DFT results

HSE06 gives Al2Ag3Sr (P6/mmm, no. 191) (remark: without LO-TO splitting) a highest phonon wavenumber at q = 0 (without LO–TO splitting) of 258 1/cm.
PET-MAD-S 1.6 (machine-learned potential) gives HfCaN2 (I41/amd, no. 141) (remark: without LO-TO splitting) a highest phonon wavenumber at q = 0 (without LO–TO splitting) of 561 1/cm.
PET-OMat-S+D3(BJ) (machine-learned potential) predicts that BeHg3TeSe3 (Cm) (remark: without LO-TO splitting) has a highest phonon wavenumber at q = 0 (without LO–TO splitting) of 471 1/cm.
HSE06 predicts that Mo2Ta5 (C2/m, no. 12) (remark: without LO-TO splitting) has a highest phonon wavenumber at q = 0 (without LO–TO splitting) of 232 1/cm.
HSE06+D3(BJ) predicts that C12H16Cl4N2O6Pt (P-1, no. 2) (8 GPa) (remark: doubtful: the cell isn't fully relaxed; without LO-TO splitting) has a highest phonon wavenumber at q = 0 (without LO–TO splitting) of 3735 1/cm.
PBEsol gives GaCuNi2 (P4/mmm, no. 123) (remark: without LO-TO splitting) a highest phonon wavenumber at q = 0 (without LO–TO splitting) of 279 1/cm.
PET-OMat-S+D3(BJ) (machine-learned potential) gives C5H5BrClN (Pca21, no. 29) (remark: without LO-TO splitting) a highest phonon wavenumber at q = 0 (without LO–TO splitting) of 3176 1/cm.
MACE-MPA-0 (machine-learned potential) predicts that Ir3Ge4 (R-3m, no. 166) (remark: without LO-TO splitting) has a highest phonon wavenumber at q = 0 (without LO–TO splitting) of 218 1/cm.
vdW-DF-cx gives K2AlH5 (P4/mmm) (remark: without LO-TO splitting) a highest phonon wavenumber at q = 0 (without LO–TO splitting) of 1464 1/cm.
PET-MAD-S 1.6 (machine-learned potential) gives HgCa4Te4S (Immm, no. 71) (remark: without LO-TO splitting) a highest phonon wavenumber at q = 0 (without LO–TO splitting) of 244 1/cm.
r2SCAN gives a two-dimensional (2D) nanosheet of ZrSiTe (zirconium silicon telluride) (uniaxial strain εxx = +3%, x ∥ shortest lattice vector) (remark: without LO-TO splitting) a highest phonon wavenumber at q = 0 (without LO–TO splitting) of 337 1/cm.
MACE-MPA-0 (machine-learned potential) gives Pd4Ni3La2 (Fmmm, no. 69) (remark: without LO-TO splitting) a highest phonon wavenumber at q = 0 (without LO–TO splitting) of 203 1/cm.
HSE06 predicts that LaP2 (Fm-3m) (remark: without LO-TO splitting) has a highest phonon wavenumber at q = 0 (without LO–TO splitting) of 189 1/cm.
PET-MAD-S 1.6+D3(BJ) (machine-learned potential) gives CH4N2O (P21212) (at 2 GPa) (remark: without LO-TO splitting) a highest phonon wavenumber at q = 0 (without LO–TO splitting) of 3605 1/cm.
PET-OMAD-S (machine-learned potential) predicts that PbN3I (P21/m, no. 11) (remark: without LO-TO splitting) has a highest phonon wavenumber at q = 0 (without LO–TO splitting) of 2092 1/cm.
PET-OMat-S (machine-learned potential) predicts that Au2Pd9Mn (P4/mmm, no. 123) (remark: without LO-TO splitting) has a highest phonon wavenumber at q = 0 (without LO–TO splitting) of 206 1/cm.
MACE-MPA-0 (machine-learned potential) predicts that Pt3PdV6Ta6 (R3, no. 146) (remark: without LO-TO splitting) has a highest phonon wavenumber at q = 0 (without LO–TO splitting) of 214 1/cm.
HSE06+D3(BJ) gives C18H10Te2 (P21/c, no. 14) (remark: without LO-TO splitting) a highest phonon wavenumber at q = 0 (without LO–TO splitting) of 3227 1/cm.
PET-OMat-S (machine-learned potential) gives Pt5Li4 (I4/mmm) (remark: without LO-TO splitting) a highest phonon wavenumber at q = 0 (without LO–TO splitting) of 445 1/cm.
PBEsol predicts that Ga4BP5 (R3m) (remark: without LO-TO splitting) has a highest phonon wavenumber at q = 0 (without LO–TO splitting) of 717 1/cm.
PBEsol predicts that Zn4SSeTe2 (P-4m2, no. 115) (remark: without LO-TO splitting) has a highest phonon wavenumber at q = 0 (without LO–TO splitting) of 276 1/cm.
HSE06 predicts that AlCo2Nb2 (Immm, no. 71) (remark: without LO-TO splitting) has a highest phonon wavenumber at q = 0 (without LO–TO splitting) of 418 1/cm.
PET-OMAD-S (machine-learned potential) predicts that Rb3K2LiSb2 (R-3m) (remark: without LO-TO splitting) has a highest phonon wavenumber at q = 0 (without LO–TO splitting) of 444 1/cm.
PBEsol predicts that Ni2Co3Ba (P6/mmm, no. 191) (remark: without LO-TO splitting) has a highest phonon wavenumber at q = 0 (without LO–TO splitting) of 246 1/cm.